First-principles data

1. ZnIr2S4 (C2/m): DFT (r2SCAN) magnetic moment per atom 0.0 μB per atom
2. AgMgAlTe3 (C2221), carriers: holes: HSE06 with spin-orbit coupling where it matters, averaged at 300 K, over all directions ⟨m_h*⟩ (HSE06) 0.74 mₑ